First-principles data

1. HfSiO₄ (I4₁/amd, tetragonal), Pb_Hf center: r2SCAN (remark: this charge state isn't settled) distance from the Pb atom to its nearest neighbour, O (charge +1) 2.13 Å, displacement of the Pb atom from the lattice site (charge +1) 0.07 Å
2. wurtzite AlN, Ti_Al-Ca_Al complex, charge +1, spin 1/2, about C1 symmetry, nucleus: N with 4 Al at 1.85 to 1.90 Å, 2.77 Å from the atom with the most spin: r2SCAN on HSE06 geometries quadrupole coupling eQVzz/h of ¹⁴N -0.11 MHz, net spin on the atom (in its Voronoi cell) 0.070 electrons
3. monoclinic ZrO₂ (P2₁/c, monoclinic), Mn_Zr center, net spin 4 μB at charge +1 and 3 μB at charge 0: r2SCAN (remark: the spin is unsure; such barriers missed their lab check, and real ones can be far lower) classical capture barrier from the configuration-coordinate curves (electron capture at charge +1) 2.49 eV
4. near-interface O vacancy with incorporated H in the HfO₂/Si(001) stack, 2.7 Å into the amorphous HfO2 from interface 1, the upper (001) face of Si against HfO2: HSE06 (remark: one site in one model; a nearby site is lower; a lower state of another sort isn't counted; a lower structure may be missing; not checked against measurements) binding energy (positive if bound) relative to interstitial H 6.9 Å into the amorphous HfO2 (Fermi level at mid-gap of Si) 0.09 eV, binding energy (positive if bound) relative to interstitial H 6.9 Å into the amorphous HfO2 (Fermi level at the CBM of Si) 1.22 eV
5. bixbyite In₂O₃, Fᵢ-Mg_In complex, charge -1, spin 1/2, on the In site with 6 O at a mean 2.18 Å, about C1 symmetry, nucleus: In with 6 O at 2.13 to 2.26 Å, 2.26 Å from the atom with the most spin: PBEsol on HSE06 geometries (remark: a lower, rearranged state exists) quadrupole coupling eQVzz/h of ¹¹⁵In 95.6 MHz, net spin on the atom (in its Voronoi cell) -0.004 electrons
6. NO adsorbed on Mo(110) with a precoverage of 4.5 N(CH₃)₂ nm⁻², 1.12 nm² cell: rev-vdW-DF2 (remark: this method missed its lab check on clean surfaces; the layer rearranges into a higher form than its reference, and a lower one may exist) adsorption energy (negative if bound) -3.48 eV, change in adsorption energy from the clean surface (positive if weaker) 0.34 eV
7. amorphous ternary oxide containing indium and gallium in a mole ratio of 1 to 1, O atom (neighbours Ga at 1.90 Å (which has 4 O), Ga at 1.94 Å (4 O), Ga at 2.03 Å (6 O), In at 2.38 Å (6 O); 3.9 Å from the defect) at an O vacancy (charge +2; the missing O was bonded to 3 Ga; nearest metals Ga at 2.2 Å, Ga at 2.2 Å, Ga at 2.8 Å, Ga at 2.9 Å and Ga at 3.5 Å): LAK ΔSCF on r2SCAN geometries (remark: not checked against measurements; a learned potential made the glass; without the cell's charged background, about 0.2 eV higher per unit of positive charge) core-level O 1s binding-energy shift (relative to its element's mean in the defect-free film) 1.14 eV
8. diamond cubic Si (Fd-3m), Au on Si's site next to interstitial vanadium (V, which isn't a vacancy), charge +1, spin 1/2, about C2v symmetry, nucleus: Si with 4 Si at 2.34 to 2.36 Å, 4.81 Å from the atom with the most spin, mean of 2 alike: PBEsol on HSE06 geometries (remark: the ground state is unsure; may be spin-contaminated) net spin on the atom (in its Voronoi cell) 0.013 electrons
9. ZrN (Fm3̄m, cubic), in uniaxial strain normal to (111), lateral lattice held: r2SCAN (remark: past the first instability in r2SCAN) in-plane normal stress (along [1-10], at the highest stress, positive in tension) 11.5 GPa, in-plane normal stress (perpendicular to [1-10] in the plane, at the highest stress, positive in tension) 11.5 GPa, shortest Zr-N distance (among the unstrained crystal's neighbours, at the highest stress) 2.68 Å, longest Zr-N distance (among the unstrained crystal's neighbours, at the highest stress) 2.68 Å
10. amorphous In-Zn oxide (In:Zn = 1:3), Zn atom (bonded to 4 O; 2.30 Å from the defect) at an O vacancy holding one H (charge -1; as H on metal; the missing O was bonded to 1 In and 3 Zn; nearest metals Zn at 1.3 Å, In at 2.0 Å, Zn at 2.1 Å, Zn at 2.3 Å and Zn at 3.1 Å): LAK on r2SCAN geometries (remark: such values missed their lab check; a learned potential made the glass; it may ionize in a larger cell; metals trap two of the electrons, and in HSE06 such forms are almost never as stable as charge +1) quadrupole coupling C_Q of ⁶⁷Zn 25.9 MHz
11. ZnTe (F-43m), Ga on Zn's site, charge +1, no free-carrier scattering, 1e20 defects/cm³: PBEsol (partly with r2SCAN force constants) + T-matrix and Boltzmann transport (remark: the same calculation in r2SCAN missed its lab check on dopants that give free carriers; the defect's scattering is probably a little low) mean phonon-defect scattering rate from the force-constant change alone (0.5 THz) 0.019 ns⁻¹, mean phonon-defect scattering rate from the force-constant change alone (1 THz) 0.44 ns⁻¹, mean phonon-defect scattering rate from the force-constant change alone (1.5 THz) 8.0 ns⁻¹, mean phonon-defect scattering rate from the force-constant change alone (2 THz) 7.0 ns⁻¹
12. wurtzite ZnO (P63mc), Al on Zn's site next to Cu on Zn's site, charge +1, Cs symmetry, atom: the defect's Al, with 4 O as neighbours: r2SCAN single-atom (Einstein) wavenumber (stiffest axis, with all other atoms held) 509 cm-1, single-atom (Einstein) wavenumber (middle axis, with all other atoms held) 500 cm-1, single-atom (Einstein) wavenumber (softest axis, with all other atoms held) 497 cm-1
13. reaction Rh(CH2CHCHCH2)(Cp)* → Rh(CH2CHCCH2)(Cp)* + H* on Rh(111) precovered with 12.7 H per nm², 1.57 nm² cell: harmonic transition-state theory on rev-vdW-DF2 (remark: this method missed its lab check on clean surfaces' barriers; the barrier may be too high, as the path starts above the reactants' lowest state; may be too fast, as any rise to the separated fragments isn't counted) log10 of the reaction probability per collision from the gas (300 °C, if the layer doesn't block it) -1.5
14. decomposition of SiH₃CH₃* to CH₃* + SiH₃* on t-WSi₂(112) with Si termination and a precoverage of 12.9 O/nm², 1.24 nm² cell: RPBE//rev-vdW-DF2 (remark: not checked against measurements; the surface itself rearranges; may include a further rebuilding of the surface) reaction energy (each species adsorbed separately) 0.45 eV
15. H₂PO₄⁻-mediated Si–O bond scission in [Si(OH)₃–OB(OH)₃]⁻ (borosilicate glass cluster model) in water, 3 further explicit waters, etchant at 1 mol/L, associative path: ωB97M-V/SMD//B3LYP-D4 (remark: this method missed its lab check; continuum solvation is poor at so high a charge) Gibbs energy of the reactant complex relative to the separated reactants (25 °C) -5.3 kJ/mol, Gibbs energy of the first transition state relative to the separated reactants (Si-O forms and H transfer, 25 °C) 46.6 kJ/mol, Gibbs energy of the intermediate relative to the separated reactants (adduct, 25 °C) 32.6 kJ/mol, Gibbs energy of the second transition state relative to the separated reactants (Si-O breaks, 25 °C) 33.0 kJ/mol, Gibbs energy of the product complex relative to the separated reactants (25 °C) 8.6 kJ/mol
16. aqueous cleavage of the Si-O bond of Si(OH)2-O in the ring Si(OH)2O(Si(OH)2O) (a cluster model of strained SiO2) by HF with H3O⁺, 3 further explicit waters, etchant at 1 mol/L, its parts already together, associative path: ωB97M-V/SMD//B3LYP-D4 (remark: this method missed its lab check) Gibbs energy of the intermediate relative to the separated reactants (adduct, 25 °C) -10.2 kJ/mol
17. surface reaction CH₃CH₂OH_ads → CH₃CH₂O_ads + H_ads on Ru(0001) with 2.0 × 10¹⁴ cm⁻² of preadsorbed CH₂CHCHCH₂, 1.02 nm² cell: harmonic transition-state theory on rev-vdW-DF2 (remark: this method missed its lab check on clean surfaces' barriers) log10 of the forward rate constant in s⁻¹ (200 °C) 9.3, log10 of the forward rate constant in s⁻¹ (300 °C) 9.9, log10 of the forward rate constant in s⁻¹ (400 °C) 10.4, log10 of the backward rate constant in s⁻¹ (300 °C, per site at unit coverages) 3.3
18. reaction Hf(CH3)(NH2)Cp2* → Hf(NH2)Cp2* + CH3* on Hf/N-terminated HfN(100): optB88-vdW//rev-vdW-DF2 (remark: the same calculation in rev-vdW-DF2 missed its lab check) activation barrier from the adsorbed reactant 0.59 eV
19. TiSi₂ (Fddd, orthorhombic), unsupported (010) film with a thickness of 0.62 nm, made, with a the shortest axis and c the longest, 9 atomic layers, both faces Si-terminated and cut 0.72 Å above the next Ti layer, with 4.9 N atoms/nm² adsorbed in an ordered layer on the top face, 300 K, current along [100]: RPBE on rescaled r2SCAN geometries (remark: not checked against measurements; partly reconstructed from the ideal cut) ballistic conductance per width (Fermi level shifted by -0.2 eV) 2.67 G₀/nm, ballistic conductance per width (Fermi level shifted by -0.1 eV) 2.14 G₀/nm, ballistic conductance per width (Fermi level shifted by +0.1 eV) 2.62 G₀/nm, ballistic conductance per width (Fermi level shifted by +0.2 eV) 2.65 G₀/nm
20. gaseous AsOF3, name: trifluorooxoarsenic: binary-encounter-Bethe (BEB) theory on G0W0 levels//ωB97X-D3(BJ) (remark: this method missed its lab check) peak total electron-impact ionization cross section 7.47 Å²
21. amorphous In-Ga oxide (In:Ga = 1:5), O atom (neighbours Ga at 1.78 Å (which has 4 O), Ga at 1.79 Å (4 O); 3.26 Å from the defect) at an O vacancy (charge 0; the missing O was bonded to 1 In and 2 Ga; nearest metals Ga at 1.4 Å, In at 2.0 Å, Ga at 2.7 Å, Ga at 2.9 Å and Ga at 3.3 Å): r2SCAN ΔSCF (remark: not checked against measurements; a learned potential made the glass) core-level O 1s binding-energy shift (relative to its element's mean in the defect-free film) -0.98 eV
22. monoclinic HfO₂(1̄11) hydroxylated to 2.3 bridged and 2.3 terminal OH groups/nm², S atom (bonded to C, and to Hf of the surface) of intact adsorbed COS, coverage 0.76 per nm²: r2SCAN ΔSCF on r2SCAN+rVV10 geometries (remark: not checked against measurements; at best metastable, as a reacted form is lower) core-level S 2p3/2 binding-energy shift (relative to S bonded to C in gaseous COS) -3.47 eV, initial-state part of the S 2p3/2 shift (relative to S bonded to C in gaseous COS) -1.31 eV, final-state (screening) part of the S 2p3/2 shift (relative to S bonded to C in gaseous COS) -2.16 eV
23. (112̄0)-oriented α-AlF₃, reaction AlI* + F* + HI(g) → AlI2* + HF(g) at a top Al atom (originally bonded to 5 F), 1.39 nm² cell: ωB97M-V//r2SCAN+rVV10 (remark: not checked against measurements; a state may be metastable) reaction energy of the ligand's uptake 0.90 eV
24. RhSi (Pnma, orthorhombic), Cdᵢ center: r2SCAN (remark: not checked against measurements; it pushes an atom of Rh off its site) solution energy (against bulk Cd) 4.09 eV